Simulation summary

| crystal | symmetry | case | functional | result |
|---|---|---|---|---|
| Hf4ZnC2Sb | P-6m2, no. 187 | Ta atom occupying a Hf lattice site (TaHf) (site 1 of 2), 1 of 16 replaced | DFT-PBEsol | electronic DOS in a window of about ±0.4 eV centered on the Fermi energy 0.477 states/eV per atom |
| Y2ScGaN4 | C2/m | neutral Sc-on-Ga antisite, 32-atom cell, from the pure elements | PET-OMat-S (machine-learned potential) | formation energy E_f -4.02 eV |
| Cd3La4Ge | P4/mmm | - | DFT-PBEsol | volume per atom 27.8 Å3/atom |
| Fe8Co7Ni | I4/mmm, no. 139 | neutral Co vacancy (VCo) (site 4 of 4), pure-element reservoirs, 32-atom supercell | DFT-r2SCAN | formation energy E_f 1.91 eV |